Computed values

MACE-MPA-0 (machine-learned potential) predicts that Nb6Mo5Ru (001) in Immm (6.8 Å film) has a surface energy of 2.6 J/m2. PET-OMAD-S (machine-learned potential) predicts that Lu2Te3 (11-20) in R-3 (7.3 Å film) has a surface energy of 0.4 J/m2. r2SCAN predicts that YbAgBi (11-20) in P6_3mc (9.6 Å film) has a surface energy of 0.7 J/m2. HSE06 predicts that Sc3GaN4 (010) in C2/m (6.2 Å film) has a surface energy of 2.4 J/m2.